Formula, Space group, Functional, Result
monoclinic RhCa₂Si, P2₁/c, DFT (r2SCAN), ΔHf -0.54 eV/atom
hexagonal AlCr₃C₂, P6₃/mmc, DFT (r2SCAN), net magnetic moment μ 0.39 Bohr magnetons per atom
monoclinic Ti₈Si, C2/c, DFT (r2SCAN), theoretical density 4.59 g/cm3; energy above the convex hull of competing phases 29 meV/atom; cohesive energy of the solid 4.89 eV/atom; density of states at the Fermi energy 0.76 per eV per atom
CaVSiO5, P21/c, DFT (r2SCAN), atomic volume 11.3 Å3/atom
orthorhombic Ni₅CoSi₃, Pnma, DFT (r2SCAN), atomic volume 10.6 Å3/atom
monoclinic Fe₈O₁₅H₆, C2, r2SCAN+U+rVV10, theoretical density 4.41 g/cm3; energy above the convex hull of competing phases 50 meV/atom
tetragonal Cs₂IF(100) slab, P4/nmm, DFT (r2SCAN), surface formation energy 0.16 J/m^2
monoclinic RuBiO₄, C2/c, HSEsol, ΔHf -1.08 eV/atom
monoclinic Pd₅Cu₄Rb₆S₁₂, C2/m, r2SCAN+rVV10, net magnetic moment μ 0.00 Bohr magnetons per atom
cubic Cr₂WV, F4̄3m, DFT (r2SCAN), theoretical energy gap 0.00 eV
rhombohedral Sn₂Se₂S, R3̄m, rev-vdW-DF2, net magnetic moment μ 0.00 Bohr magnetons per atom
rhombohedral MoLaO₃, R3̄c, r2SCAN+U, max. AM spin splitting 0.11 eV; energy by which the lowest altermagnetic ordering is favored over its best non-AM competitor 31.9 meV per magnetic atom